Computed values

Compound  System  Theory  Remark  BE(N 1s) relative to E_vac of the surface prior to adsorption (single-line experimental calibration) [eV]
aminated monoclinic HfO2(001), with 3.8 bridging NH2 and 3.8 bridging OH per nm²  surface N atom (bonded to 2 H and Hf, and to C of the adsorbate; 0.7 Å above the adsorbate-free surface's top heavy atom) beside intact adsorbed hexafluoroacetylacetone (enol), coverage 0.95 per nm²  r²SCAN ΔSCF on r²SCAN+rVV10 geometries  its lab check passed, but had no case like this; the surface is metastable, as it has a lower form; at best metastable, as a reacted form is lower; a bond of the surface opens  404.24
α-cristobalite SiO2(101) with 2.4 OSiMe3 and 2.4 OH per nm²  N atom (in a molecule with no bond to the surface; bonded to 2 H and C; accepting an H bond from O) of intact adsorbed BuNH2, coverage 0.61 per nm²  HSE06 ΔSCF on r²SCAN+rVV10 geometries  its lab check passed, but had no case like this; one of several forms of this termination  404.13